When CrTa2Te6 [C2/m] is calculated with r2SCAN+rVV10, the density of states N(E) averaged over approximately EF ± 0.2 eV is 0.522 states/eV per atom, the spin polarisation of the electronic states near the Fermi level is 17.82 % and the highest spin moment of any atom is 3.186 μB.
We ran GGA-PBEsol on CoUBa2S6 [Fm-3m] and found that its lowest optical-branch frequency at the BZ center (negative for an imaginary mode) is -52.68 1/cm.
We ran PET-OMAD-S (machine-learned potential) on SnAlTa4 [I422] and found that its bulk modulus K is 172 GPa.
We ran HSE06 hybrid DFT on Cd4ZnS4Se [P1] and found that its calculated direct band gap is 2.121 eV.